Computed values

Formula	Symmetry	System	Functional	Computed electronic band gap [eV]
Au₂KPSe₄	I222	under an applied pressure of 4.5 GPa	HSE06	0.9
Ca2MoO5	C2	at 9 GPa	HSE06	4.5
GaCu₇	Fm3̄m	constrained to the Cu₇Si lattice	HSE06	0.0
Ca₂SrSSe₂	Immm	-3.6% (001) biaxial strain	DD-RSH-CAM+SOC	3.2